First-principles data

r²SCAN with HSE06 band edges predicts that a film of HfGe2 on Cd2SeTe(001) (remark: this method failed a lab check: a barrier's change between two contacts on one III–V crystal; this method failed a lab check: a barrier's change between two nitrides or other such compounds on Si or Ge) has a barrier height ΦBn of 0.01 eV and a barrier height ΦBp of 1.09 eV.

r²SCAN with hybrid band edges gives amorphous Zr0.8Er0.2O1.9 on monolayer MoS2 (remark: a learned potential made the glass; this method failed its lab check; 4f levels left out) a conduction band offset of Zr0.8Er0.2O1.9 with respect to MoS2 of 2.247 eV and a valence band offset of MoS2 with respect to Zr0.8Er0.2O1.9 of 1.257 eV.

r²SCAN with HSE06 band edges predicts that LaC2 on InAlAs2(110) (remark: this method failed its lab check) has a barrier height ΦBn of 0.50 eV and a barrier height ΦBp of 0.86 eV.

r²SCAN+rVV10 with HSE06 band edges gives Pm-3m TbZn(111) on an I-42d SiO2(101) substrate (remark: this method failed a lab check: a barrier's change between two metals on one substrate; 4f levels left out) a barrier height ΦBn of 2.41 eV and a barrier height ΦBp of 5.41 eV.

r²SCAN+rVV10 with HSE06 band edges predicts that Pnnm Zr2Se(010) on a P-4m2 InGaSb2(100) [zincblende (110)] substrate (remark: this method failed a lab check: a barrier's change between two metals on one substrate) has a barrier height ΦBn of 0.06 eV and a barrier height ΦBp of 0.05 eV.

r²SCAN+rVV10 with HSE06 band edges gives Im-3m Nb(111) on P63/mmc InSe(0001) (remark: this method failed a lab check: a barrier's change between two metals on one substrate) a barrier height ΦBn of 0.65 eV and a barrier height ΦBp of 0.47 eV.

r²SCAN+rVV10 with HSE06 band edges predicts that Fd-3m LaRh2(110) on an I-42d AgInTe2(110) substrate (remark: this method failed a lab check: a barrier's change between two metals on one substrate) has a barrier height ΦBn of -0.03 eV and a barrier height ΦBp of 0.83 eV.

r²SCAN with hybrid band edges predicts that a-Zr0.7Y0.3O1.85 in contact with 4H-SiC (remark: a learned potential made the glass; this method failed a lab check: barrier for electrons) has a conduction band offset of Zr0.7Y0.3O1.85 with respect to 4H-SiC of 0.387 eV.

r²SCAN+rVV10 with HSE06 band edges gives Pm-3m TiRu(110) on a P2/c GdTaO4(010) substrate (remark: this method failed a lab check: a barrier's change between two metals on one substrate; 4f levels left out) a barrier height ΦBn of 0.92 eV and a barrier height ΦBp of 4.68 eV.

r²SCAN with HSE06 band edges predicts that PtGa2 on Ge(001) (remark: this method failed its lab check) has a barrier height ΦBn of 0.70 eV and a barrier height ΦBp of -0.05 eV.

r²SCAN+rVV10 with HSE06 band edges gives P-3m1 Ag2F(01-11) on F-43m ScPdSb(110) (remark: this method failed a lab check: a barrier's change between two metals on one substrate) a barrier height ΦBn of 0.46 eV and a barrier height ΦBp of -0.06 eV.

r²SCAN+rVV10 with HSE06 band edges gives the ZrN(100)/monolayer MoTe2 junction (remark: this method failed a lab check: a barrier's change between two contacts, against spectra) a barrier height ΦBn of 0.467 eV and a barrier height ΦBp of 0.909 eV.

DFT (r2SCAN) gives C in place of Si at the interface of C54-TiSi2(311) on Si(111) (1.3×10¹⁴ per cm²) (remark: another sort of site lies lower; a lone dopant may differ; an idealized interface; this method failed its lab check) an n-type SBH of 0.34 eV and a hole barrier height of 0.44 eV.

r²SCAN+rVV10 with HSE06 band edges predicts that P4/nmm TaMoN(001) on a P4_32_12 ZnP2(001) substrate (remark: this method failed a lab check: a barrier's change between two metals on one substrate) has a barrier height ΦBn of 0.82 eV and a barrier height ΦBp of 1.31 eV.

r²SCAN with HSE06 band edges gives Hf5Si3 on Si(001), with segregated As (remark: this method failed its lab check) a barrier height ΦBn of 0.26 eV and a barrier height ΦBp of 0.86 eV.

r²SCAN+rVV10 with HSE06 band edges predicts that P6_3/mmc Ta4AlC3(0001) on a P6_3/mmc WS2(0001) substrate (remark: this method failed a lab check: a barrier's change between two metals on one substrate) has a barrier height ΦBn of 0.53 eV and a barrier height ΦBp of 0.97 eV.